r2SCAN meta-GGA run on Li2PtH4 (I4/mmm, #139), neutral hydrogen vacancy, 28-atom cell finished: total spin magnetic moment of the cell = 1 Bohr magnetons, maximum local spin moment = 0.327 Bohr magnetons
MACE-MPA-0 (machine-learned potential) run on GeSi3O8 (Cmmm, #65), neutral native oxygen interstitial, 24-atom cell, from the pure elements finished: E_f = 4.61 eV
DFT-LDA run on zircon-type YPO4(110), 7.3 Å film finished: surface energy γ = 1.21 J m⁻²
DFT-LDA run on GeSb2Te4 (R3m, #160), nanosheet, 1 layer (remark: doubtful) finished: conduction band minimum below the vacuum level = 4.35 eV
DFT-LDA run on K5AuPAs (P63mc, #186), neutral gold vacancy, 32-atom cell, from the pure elements finished: E_f = 2.25 eV
DFT (PBEsol) run on Ti2GeO6 (C2) (remark: doubtful) finished: direction-averaged hole mass m_h (harmonic mean) = 2.748 m_e
DFT (PBEsol) run on Hg2AsI (R3m), (11-20) surface, 4.5 Å film finished: conduction band minimum below the vacuum level = 3.65 eV
HSE06@PBE run on thortveitite-type Mg2As2O7 finished: computed minimum vertical band gap = 5.324 eV
HSE06@PBE run on Al2SeS (P3m1), sheet, 1 layer (remark: doubtful) finished: conduction band minimum below the vacuum level = 3.73 eV
PET-OMat-S (machine-learned potential) run on Nb4W2TaMo3 (Amm2, #38) finished: polycrystalline shear wave velocity = 2.415 km/s, Debye temperature derived from elastic moduli = 314.5 K
BLYP run on TiTaSi4 (Amm2), (010) surface, 5.3 Å film finished: electronic density of states near the Fermi level (within about 0.2 eV) = 0.631 states/eV per atom
SCAN run on Pb2SSe(110) (P4/mmm, #123), 12.0 Å film finished: ionization energy = 4.52 eV